Ni(CO)4 adsorbed on Ni/Si-terminated NiSi(111) precovered with 6.9 CO per nm², 1.16 nm² cell
functional: rev-vdW-DF2
remark: the surface itself rearranges
longest Ni-C bond length within the adsorbate: 1.82 Å
longest C-O bond length within the adsorbate: 1.15 Å